Calculated properties

1. cubic Mg1 N1 Sc3 (Pm-3m): r²SCAN+rVV10 cell volume per atom 18.3 A^3/atom
2. elpasolite K2NaScF6: HSE06+D3 theoretical band gap Eg 9.27 eV
3. trigonal Al2 Zn1 (P-3m1): PBEsol with the coupling to phonons Sommerfeld coefficient 4.17 mJ/(mol K²)
4. KRh2P2 (I4/mmm), species: O2: DFT (r2SCAN) −ΔE_rxn for O2 uptake 7.62 eV per molecule, gravimetric O2 uptake in the first step 7.0 %
5. rhombohedral Bi2 Lu1 O6 Sc1 (R3): r²SCAN+D4 cell volume per atom 14.3 A^3/atom
6. Na2WO4 (C2/c), gap: G0W0: the Bethe-Salpeter equation (on r²SCAN's bands) S1 exciton binding energy (BSE) 1.988 eV, E(first bright exciton) − E(S1) 86 meV, energy difference ΔE between the first non-dark singlet state and the lowest singlet state 86 meV, total oscillator strength f_tot of the first bright exciton 0.12 per nm³, polarization-maximized oscillator strength of the lowest bright excitonic transition 0.4 per nm³, E(S1) − E(T1) 518.2 meV
7. orthorhombic Ba3 N3 Rh1 (Cmcm): DFT (PBEsol) density ρ 6.50 g/cm³, DOS at the Fermi level 0.51 per eV per atom
8. hexagonal Si1 Y1 Zn1 (P-6m2): DFT (PBEsol) line resistivity at 8 nm linewidth and 300 K (square cross-section) 31.1 μΩ-cm
9. AgBiBr4 (P2/c): r²SCAN+rVV10 theoretical band gap Eg 2.25 eV
10. tetragonal Al1 Hg1 Li2 (P4/mmm), wavelength: 350, thickness: 10: DFT (PBEsol) color coordinate b* -2, chroma in the L*a*b* color space 3, flat-surface solar absorptance 19 %, light transmittance τv of a layer of thickness 10 nm under daylight illumination 17 %, width of the photon-energy range with indefinite permittivity 0.00 eV, reflectance difference between polarizations at 350 nm 2 points
11. rhombohedral Ge2 Li1 P2 (R-3m): r²SCAN+rVV10 formation enthalpy -0.22 eV atom⁻¹
12. hexagonal Na2 Nb3 O9 Rb1 (P6mm): r²SCAN+rVV10 lowest zone-center optical phonon frequency -38 cm^-1, highest Γ-point phonon frequency including LO–TO splitting 859 cm^-1
13. orthorhombic Mo2O6·H2O (Cmc2_1): r²SCAN+rVV10 lowest optic-mode frequency ω_opt,min 27 cm^-1, highest Γ-point phonon frequency including LO–TO splitting 3547 cm^-1
14. NaBrO3 (P213): DFT (r2SCAN) formation enthalpy -0.61 eV atom⁻¹ [lab value: formation enthalpy = -343 kJ/mol]
15. NaLi(N3)2 (C2/m): r²SCAN+rVV10 cell volume per atom 12.0 A^3/atom
16. orthorhombic Be1 Ge1 Mo1 (Cmcm): DFT (r2SCAN) theoretical band gap Eg 0.00 eV
17. LiBe2F5 (Ccc2): r²SCAN+rVV10 (remark: without LO-TO splitting) top zone-centre optical mode 938 cm^-1
18. K4OBr2 (C2/m): hybrid DFT (HSE06) theoretical direct band gap 2.95 eV
19. tetragonal Ba2 Hg1 Mg2 (I4/mmm): DFT (r2SCAN) net magnetic moment μ 0.00 μB/atom
20. hexagonal Au1 Ga5 Mg3 (P-62m): DFT (r2SCAN) formation enthalpy -0.24 eV atom⁻¹
21. rhombohedral Hg3 S2 Ta1 (R3m): optB86b-vdW theoretical band gap Eg 0.00 eV
22. trigonal Au3 Rb1 S2 (P-3m1): r²SCAN+rVV10 cell volume per atom 26.4 A^3/atom
23. orthorhombic perovskite NaSbO3: DFT (r2SCAN) bulk modulus 150 GPa
24. monoclinic Al1 Na1 O8 S2 (C2/m): DFT (r2SCAN) density ρ 2.88 g/cm³, E_hull (compound itself excluded from the hull) -5 meV/atom, E_coh 4.79 eV atom⁻¹ [lab value: density = 2.85 g/cm³ (monoclinic)]
25. tetragonal Ag1 F5 Sn2 (I4/mmm): hybrid DFT (HSE06) theoretical band gap Eg 4.28 eV
26. cubic Al2 Ga3 O12 Sc3 (Ia-3d): PBEsol, of the electrons alone, at long wavelengths refractive index n 2.081, Δn 0.000
27. monoclinic BiO(HCO2) (P2_1/m): hybrid DFT (HSE06) theoretical direct band gap 4.46 eV
28. Sc(CO3)F (Pmma): hybrid DFT (HSE06) cell volume per atom 13.0 A^3/atom
29. tetragonal Mg1 Pt1 (P4/mmm): DFT (r2SCAN) density ρ 11.75 g/cm³, DOS at the Fermi level 0.19 per eV per atom
30. tetragonal Al1 Ca1 La1 O4 (I4mm): DFT (r2SCAN) cell volume per atom 12.1 A^3/atom
31. tetragonal ordered BeTe0.6Se0.4 (I-4m2): r²SCAN+rVV10 net magnetic moment μ 0.00 μB/atom
32. rhombohedral Li3 Pd2 (R-3m): phonons alone in r²SCAN, at 300 K r2SCAN electron mean free path at 300 K 20.5 nm